Computed values

r2SCAN run on Ge vacancy near the SiO2/strained Si0.75Ge0.25(001) interface (in-plane lattice parameter of Si), 2.1 Å into Si0.75Ge0.25 from interface no. 1, site having 1 Ge and 3 Si atoms as bonding partners (remark: one site in one model; shallow levels aren't counted; the defect moves or rebonds away from this site; includes a wider rearrangement of the stack; its rebonding leaves an atom further out short of a bond) finished: lowest-energy charge state with the Fermi level at the Si0.75Ge0.25 CBM = -1 e